First-principles data

the Σ33 (441)[1-10] symmetric tilt grain boundary in CsCl-type RhAl; PBEsol (remark: not checked against measurements); grain-boundary energy, γ_GB 1.581 J/m2
Pt_Mo in the first atomic plane of stepped Mo(321); BEEF-vdW on rescaled rev-vdW-DF2 geometries (remark: the same calculation in rev-vdW-DF2 missed its lab check on pure metals); ΔE_sub (Pt from Pt(s), Mo to Mo(s)) -1.21 eV; energy of segregation from the corresponding site 4.0 Å deep to this site (negative if favorable) -1.55 eV